{"compound": "LaLu3S8", "space_group": "P1", "method": "DFT-r2SCAN", "hole mass (harmonic mean over directions) [m_e]": 1.046}
{"compound": "triclinic AlPS2Se2", "space_group": "P1, no. 1", "method": "DFT-r2SCAN", "hole mass (harmonic mean over directions) [m_e]": 0.956}